Simulation summary

formula & case & method & remark & net unpaired spin on all iron atoms combined [electrons] & net unpaired spin on all gallium atoms combined [electrons] & net unpaired spin on all nitrogen atoms combined [electrons] & net unpaired spin on all phosphorus atoms combined [electrons] \\
\hline
hexagonal GaN & pair made of N-site P and Ga-site Fe (P_N–Fe_Ga), charge +1, spin 2, about C3v symmetry & HSE06 hybrid DFT & may be spin-contaminated & 3.66 & 0.11 & 0.45 & -0.21 \\